According to PBEsol on HSE06 geometries, the Ti–Si complex (Ti_{Si}–Si_{C}) in 4H-silicon carbide (4H polytype, charge -1, spin 1/2, on the quasi-cubic site of C and the quasi-cubic site of Si, about Cs symmetry, nucleus: Si with 4 C at 1.83 to 1.90 Å, 3.23 Å from the atom with the most spin, mean of 2 alike) (remark: the isotropic part lacks core polarization) has an isotropic ²⁹Si hyperfine coupling a of -28.2 MHz and an axial ²⁹Si hyperfine coupling b (A∥ = a + 2b) of -0.84 MHz. According to r2SCAN+rVV10, the reaction O-H* + O-HfCl3* → (O)2HfCl2* + HCl (later ligand exchange; following O-H* + HfCl4 → O-HfCl3* + HCl; the grafted Hf is bonded to two O and one OH of the surface) on amorphous Ta2O5 with 4.7 OH/nm² (slab model with a 1.27 nm² lateral cell) (remark: may be largely strain; one patch of a glass that a learned potential made) has a length of the new Hf-O bond in the product of 1.95 Å. At the binary-encounter-Bethe (BEB) theory on G0W0 levels//ωB97X-D3(BJ) level, gaseous SH(OiPr) (name: hydrido(isopropoxo)sulfur) (remark: not checked against measurements) shows a total electron-impact ionization cross section at 70 eV of 14.3 Å², a total electron-impact ionization cross section at 100 eV of 14.0 Å², a total electron-impact ionization cross section at 200 eV of 11.1 Å², a total electron-impact ionization cross section at 500 eV of 6.48 Å² and a total electron-impact ionization cross section at 1000 eV of 3.92 Å². At the rev-vdW-DF2 level, an ordered monolayer of the amine C18H39N (R-NH2 → RNH2*, R = octadecyl) on adsorbate-free Ir(111) surface (surface density 3.93 molecules per nm², 1 in each cell) (remark: not checked against measurements) shows a work function of the uncoated surface of 5.78 eV. According to r2SCAN molecular dynamics, one impact of a neutral 25 eV Ar atom on Si(111), with one OH on each top Si atom (incident along the normal, aimed at a point 0.1 Å from the highest Si atom, on a line that passes 0.70 Å from H 2.1 Å above the top and 0.18 Å from O 1.7 Å above the top, slab at 0 K) (remark: one trajectory, not a mean) has a greatest depth of the Ar (below the host's highest atom, negative above it) of -2.56 Å, a closest approach of the projectile to any H atom of 1.66 Å, a closest approach of the projectile to any O atom of 1.61 Å, a closest approach of the projectile to any Si atom of 2.94 Å, a greatest recoil energy of any of the slab's Si atoms of 15.19 eV and a greatest recoil energy of any of the slab's O atoms of 5.32 eV. At the HSE06 on r2SCAN geometries level, an O atom (bonded to 1 In, 1 Ga and 1 Zn; 2.87 Å from the defect) at an O vacancy holding one H (charge +1; as H on metal; the missing O was bonded to 4 In; nearest metals In at 2.0 Å, In at 2.0 Å, In at 2.3 Å, In at 3.6 Å and In at 3.6 Å) in amorphous indium gallium zinc oxide with an atomic ratio of In:Ga:Zn = 5:1:3 (remark: such values missed their lab check; a learned potential made the glass) shows a quadrupole coupling C_Q of ¹⁷O of -5.28 MHz. At the LAK on r2SCAN geometries level, an O atom (bonded to 1 In, 1 Ga and 1 Zn; 3.28 Å from the defect) at an O vacancy holding one H (charge -1; as H on metal; the missing O was bonded to 1 In, 1 Ga and 2 Zn; nearest metals Ga at 2.0 Å, Zn at 2.1 Å, Zn at 2.1 Å, In at 2.5 Å and Ga at 3.3 Å) in amorphous In-Ga-Zn oxide (In:Ga:Zn = 3:1:2) (remark: such values missed their lab check; a learned potential made the glass; it may ionize in a larger cell; metals trap two of the electrons, and in HSE06 such forms are almost never as stable as charge +1) shows a quadrupole coupling C_Q of ¹⁷O of 3.12 MHz. According to LAK ΔSCF on r2SCAN geometries, an O atom (neighbours In at 2.08 Å (which has 5 O), In at 2.12 Å (4 O), In at 2.38 Å (4 O); H at 2.25 Å; 2.16 Å from the defect) at an O vacancy with one H 3.5 Å away (charge -1; as H on metal; the missing O was bonded to 3 In and 1 Ga; the metals nearest to the vacant site are In at 1.6 Å, In at 1.8 Å, In at 2.2 Å, Zn at 3.5 Å and Ga at 3.6 Å) in a-InGaZnO4 (remark: not checked against measurements; a learned potential made the glass; metals trap two of the electrons, and in HSE06 such forms are almost never as stable as charge +1; without the cell's charged background, about 0.2 eV higher per unit of positive charge) has a core-level O 1s binding-energy shift (relative to its element's mean in the defect-free film) of -1.27 eV. According to DFT-r2SCAN, a Si vacancy (V_{Si}) in ZrSiO4 (zirconium silicate) [I4_1/amd] (total spin moment of 1 μB in the -3 charge state and 0 μB in the -4 charge state) (remark: one charge is never the lowest (negative U); such values missed their lab check) has a relaxation energy (charge -3, from the geometry of charge -4) of 0.98 eV, a Huang Rhys factor (charge -3, from the geometry of charge -4) of 25, an effective phonon energy (charge -3, along the -3/-4 configuration coordinate) of 31 meV, a relaxation energy (charge -4, from the geometry of charge -3) of 1.50 eV, a Huang Rhys factor (charge -4, from the geometry of charge -3) of 38 and an effective phonon energy (charge -4, along the -3/-4 configuration coordinate) of 35 meV. At the RPBE//r2SCAN+rVV10 level, the reaction In(CH3)3(g) + H* → In(CH3)2* + CH4(g) (exchange with a surface group; the molecule's C atom bonds to the surface group's H atom, and the rest of the molecule stays on the surface) at a surface P atom on H-covered InP(001)-2×2 (one H on each dimer, 1.39 nm² cell) (remark: not checked against measurements) shows an activation barrier (from the adsorbed state) of 0.60 eV and a transition-state energy (relative to the separated reactants) of 0.61 eV. At the RPBE//r2SCAN+rVV10 level, the etch step *OH + *OH → *O + H2O(g) (H2O forming from OH and a neighbouring OH; once the site has reacted with 2 HF) on clean La2O3(0001) (hexagonal polymorph) (simulation box with 1.20 nm² in-plane area) (remark: not checked against measurements; a higher saddle may lie on the way; other bonds change too; the initial surface may have a lower form; the saddle covers only a later part of the step; the saddle covers only part of the step) shows a reverse barrier (from the adsorbed products) of 0.38 eV. According to optB88-vdW//rev-vdW-DF2, CH3OH* → CH3O* + H* on Mo(321) precovered with 7.2 Cl/nm² (slab area 1.11 × 10⁻¹⁴ cm² per cell) (remark: the same calculation in rev-vdW-DF2 missed its lab check on clean surfaces' barriers) has an activation barrier from the adsorbed reactant of 0.32 eV, a reverse activation barrier from the separately adsorbed products of 1.45 eV and an energy of the transition state less that on the clean surface, both relative to the gas of 0.04 eV. At the DFT-r2SCAN level, an O atom (bonded to 3 In; 3.03 Å from the defect) at an O vacancy holding one H (charge +1; as H on metal; the missing O was bonded to 4 In; nearest metals In at 2.0 Å, In at 2.2 Å, In at 2.3 Å, In at 2.6 Å and In at 3.6 Å) in amorphous InGaO_x (In/Ga = 2/1) (remark: not checked against measurements; a learned potential made the glass; without the cell's charged background, about 0.2 eV higher per unit of positive charge; with the core hole its sign may differ) shows an initial-state O 1s binding-energy shift (relative to its element's mean in the defect-free film) of -0.59 eV and an initial-state O 1s binding-energy shift (relative to the same atom without the defect) of 0.22 eV. According to rev-vdW-DF2//r2SCAN+rVV10, the ligand transfer O* + BF3 → O-BF2* + F*, which hands F to a top Al atom (originally bonded to 3 O) on bare α-Al2O3(0001) (1.37 nm² cell) (remark: not checked against measurements; other bonds change too) has a reverse barrier of 0.85 eV. At the DFT-r2SCAN level, the N dopant at the O site of amorphous Ga-Zn-O with cation ratio Ga:Zn = 5:1 (remark: a learned potential made the glass; not checked against measurements, and a related check on crystals missed; a single hole may be bound too weakly) shows a standard deviation over sites of the effective correlation energy U of 0.47 eV. At the r2SCAN+rVV10 level, the reaction HF(g) → HF(surface, split or whole) on aminated m-HfO2(001) (3.8 μ-NH2/nm², 3.8 μ-OH/nm²) + 3.8 adsorbed HF/nm² (periodic surface cell, 1.05 nm² in area) (remark: not checked against measurements; a rebuilt layer, which a real surface needn't reach; the starting surface has a lower form) shows a mean reaction energy (from zero up to this coverage) of -2.33 eV and a mean reaction energy (from 1.9 per nm² up to this coverage) of -2.31 eV. At the transition-state theory on r2SCAN+rVV10 level, the reaction Si2H6(g) → SiH3* + SiH3* (dissociative adsorption; SiH3 goes to the Al atom and SiH3 to the As atom) at two bonded surface atoms (bare Al and bare As) on clean AlAs(110) surface (simulation box cross-sectional area: 1.36 nm2) (remark: this method missed its lab check on barriers) shows a log10 of the rate of crossing the barrier in s⁻¹ (from the gas at 1 Torr, per free site, 400 °C) of -3.0, a log10 of the rate of crossing the barrier in s⁻¹ (from the gas at 1 Torr, per free site, 550 °C) of -2.1, a log10 of the rate of crossing the barrier in s⁻¹ (from the gas at 1 Torr, per free site, 700 °C) of -1.5, a log10 of the rate constant of crossing the barrier in s⁻¹ (from the adsorbed state, 400 °C) of 2.6, a log10 of the rate constant of crossing the barrier in s⁻¹ (from the adsorbed state, 550 °C) of 4.5 and a log10 of the rate constant of crossing the barrier in s⁻¹ (from the adsorbed state, 700 °C) of 5.7. At the r2SCAN+rVV10 level, free-standing 2H-MoSe2 monolayer with Mg at the Mo site (remark: such values missed their lab check) shows a transition level above valence band (+1/0) of -0.05 eV, a transition level below conduction band (+1/0) of 1.62 eV, a transition level relative to the vacuum level (+1/0) of -5.63 eV, a transition level above valence band (0/-1) of 0.70 eV, a transition level below conduction band (0/-1) of 0.87 eV and a transition level relative to the vacuum level (0/-1) of -4.88 eV. According to RPBE//rev-vdW-DF2, the reaction Al(iPr-amd)I* → AlI* + iPr-amd* on Al-terminated NiAl(100) (iPr-amd: N,N'-diisopropylacetamidinate) (remark: DFT didn't follow the whole path) has an activation barrier from the adsorbed reactant of 0.84 eV. At the r2SCAN ΔSCF on r2SCAN+rVV10 geometries level, a Ta atom (in C8H24N4Ta; bonded to 4 N, and to O of the surface) of the adsorbed product of the step O-H* + Ta(NMe2)5 → O-Ta(NMe2)4* + HNMe2 on hydroxylated anatase TiO2(001) surface (4.7 terminal OH/nm²) (surface coverage 0.78 nm⁻²) (remark: not checked against measurements; the real surface's full reconstruction is left out; the product may have lower forms; less sure for a transition metal in a compound) shows a core-level Ta 4f7/2 binding-energy shift (relative to Ta bonded to 5 N in gaseous Ta(NMe2)5) of 1.08 eV, an initial-state part of the Ta 4f7/2 shift (relative to Ta bonded to 5 N in gaseous Ta(NMe2)5) of 1.88 eV and a final-state (screening) part of the Ta 4f7/2 shift (relative to Ta bonded to 5 N in gaseous Ta(NMe2)5) of -0.80 eV. At the optB88-vdW//rev-vdW-DF2 level, H2O adsorbed on F-precovered Ru(0001) with 11.8 F atoms per nm² (slab area 1.02 × 10⁻¹⁴ cm² per cell) (remark: the same calculation in rev-vdW-DF2 missed its lab check on clean surfaces) shows an adsorption energy (negative if bound) of -1.47 eV and a change in adsorption energy from the clean surface (positive if weaker) of -0.87 eV. According to r2SCAN+rVV10//rev-vdW-DF2, solid Mn(C13H19)(CO)2 (C13H19 has SMILES C=CCCc1c(C)c(C)c(C)[c-]1C) (molecular crystal, space group P21/c, Z = 4 in the primitive cell, hypothetical structure based on the Re analogue) (remark: the same calculation in rev-vdW-DF2 missed its lab check on differences between like compounds) has a static sublimation energy (no vibrations) of 115.0 kJ/mol and a sublimation enthalpy at 298 K (estimated as the static energy minus 2RT) of 110.0 kJ/mol. According to DFT (LDA), Ga-doped antipolar orthorhombic Pbca Hf0.5Zr0.5O2 with 12.5% Ga on the cation sites and 3.12% charge-compensating O vacancies on the O sites (in-plane lattice fixed to the polar phase's (001) plane at +2% biaxial strain, most stable orientation of this phase, one Hf14Zr14Ga4O62 special quasirandom structure) (remark: not checked against measurements) has a shortest edge of the pseudocubic cell of 4.856 Å, a middle edge of the pseudocubic cell of 5.074 Å and a longest edge of the pseudocubic cell of 5.296 Å. At the DFT-r2SCAN level, an H atom (of a hydroxyl; nearest O at 0.994 and 1.62 Å; its O has Zn at 1.92 Å (which has 4 O), Zn at 1.93 Å (3 O)) at interstitial H (charge -1; as a hydroxyl; nearest metals Zn at 2.5 Å, Zn at 2.5 Å, Zn at 2.5 Å, Zn at 2.6 Å and Zn at 3.1 Å) in amorphous InZnO_x (In/Zn = 1/5) (remark: such values missed their lab check, which had only other elements; a learned potential made the glass; it may ionize in a larger cell; metals trap two of the electrons, and in HSE06 such forms are almost never as stable as charge +1) shows a quadrupole coupling C_Q of ²H of 0.202 MHz and a field-gradient asymmetry η of 0.09. At the RPBE ΔSCF on r2SCAN+rVV10 geometries level, a surface Pt atom (bonded to H and 9 Pt, and to Si of the adsorbate; 0.2 Å above the adsorbate-free surface's top heavy atom) beside reacted SiH2I2 (split into SiH (on Pt), H (on Pt) and 2 × I (on Pt)) on bare Pt(111) slab (surface coverage 0.94 nm⁻²) (remark: its lab check passed, but had no case like this; other products may be lower) shows a core-level Pt 4f7/2 binding energy (from the Fermi level, calibrated to one measured line) of 71.64 eV and a core-level Pt 4f7/2 binding-energy shift (relative to the substrate's own line) of 0.58 eV. According to DFT-PBEsol, the band of the bend of OH bonded to Si (mixed with the Si-O stretch of OH bonded to Si; motion of the slab's own bonds; one mode per cell) at the reacting site before the step O-H* + Ir(EtCp)(cod) → O-Ir(cod)* + EtCpH (cod = 1,5-cyclooctadiene) on α-cristobalite SiO2(101) surface with 4.9 single silanol groups per nm² (computational cell 1.6 nm² in area) (remark: such values missed their lab check in r2SCAN+rVV10) has a harmonic wavenumber of 991 cm-1. According to LAK with a full core hole on r2SCAN geometries, an O atom (neighbours In at 2.03 Å (which has 5 O), In at 2.11 Å (5 O), In at 2.19 Å (4 O); 2.59 Å from the defect) at an O vacancy (charge +2; the missing O was bonded to 3 In; nearest metals In at 2.3 Å, In at 2.5 Å, In at 2.8 Å, In at 3.0 Å and In at 3.1 Å) in amorphous indium gallium zinc oxide with an atomic ratio of In:Ga:Zn = 4:1:1 (broadening = 1 eV, energy calibrated to expt. ZnO peak) (remark: such values missed their lab check; a learned potential made the glass) has an onset of the O K-edge absorption (where the cross-section reaches 0.25 Mb) of 530.79 eV, a centroid of the O K-edge absorption (over 528 to 548 eV) of 538.17 eV, a peak energy of the O K-edge absorption (1st of 3 peaks) of 532.4 eV, a peak energy of the O K-edge absorption (2nd of 3 peaks) of 536.1 eV and a peak energy of the O K-edge absorption (3rd of 3 peaks) of 544.9 eV. At the DD-r2SCAN + one-dimensional multiphonon theory with HSE06 coupling level, P on N's site next to interstitial Ga in wurtzite GaN [P63mc] (net spin 1 μB at charge +2 and 0 μB at charge +1) (remark: one charge is never the lowest (negative U); depends on where the coupling is taken; such values missed their lab check badly, and real capture can be far faster) shows a direct multiphonon capture cross-section at 300 K (hole capture at charge +1) of 4.1e-22 cm². At the DFT-r2SCAN level, a single N atom inserted into amorphous Ir45Ta55 (in one cell, at the highest saddle of the easiest endless path, with nearby atoms Ta 1.98, Ir 2.05, Ta 2.12, Ta 2.37 Å away) (remark: a learned potential made the glass) shows a Bader charge of N of -1.49 e, a rough partial volume of N of 5.7 Å³ and a largest displacement of a host atom (one of Ir) of 0.85 Å. At the ωB97M-V/SMD//B3LYP-D4 with no outer waters level, [SbOF4(OH)]2- in aqueous media (six-coordinate octahedral, total spin 0) shows a lowest Wiberg bond order from Sb to F of 0.43, a highest Wiberg bond order from Sb to F of 0.44, a Wiberg bond order from Sb to oxo of 0.98 and a Wiberg bond order from Sb to hydroxide of 0.58. According to r2SCAN+rVV10 on r2SCAN geometries, an extra W atom in hydrogenated amorphous silicon carbonitride (SiCN:H) with 21% H (mean over cells' lowest sites) (remark: not checked against measurements; the glass is a bond-switching model; the guest binds to a flaw of the glass in some cells; inside a band) has a transition level above valence band (+4/+3) of -0.82 eV. According to DFT-r2SCAN, an ordered alloy with Os substituting for 1 of 16 W atoms in W (tungsten) [Im-3m] (uncharged W15Os ordered cell, symmetry Pm-3m, pulled along [100] under uniaxial stress) has a strain energy (at 15% tensile strain) of 282.1 meV/atom.